Calculated properties

tetragonal CuLaOS in P4/nmm, uniaxial [110] strain of +3%, laterally clamped; DFT (PBEsol); E$_{strain}$ 6.876 meV atom⁻¹; axial stress under uniaxial loading (tensile positive) 4.556 GPa
rhombohedral Li$_{4}$PCl in R-3m, under biaxial strain of +2% in the (0001) plane; MACE-MPA-0 (machine-learned potential); E$_{strain}$ 4.097 meV atom⁻¹; average in-plane stress (tensile positive) 1.640 GPa
tetragonal SnZrTi$_{2}$O$_{8}$ in I-4, -2.4% axial strain in the [001] direction; rigid-ion Morse (force field); E$_{strain}$ 4.126 meV atom⁻¹; axial stress under uniaxial loading (tensile positive) -5.269 GPa
rhombohedral Al$_{2}$O$_{3}$ in R-3, under biaxial strain of -4.5% in the (0001) plane; DFT (PBE); E$_{strain}$ 69.65 meV atom⁻¹; average in-plane stress (tensile positive) -28.54 GPa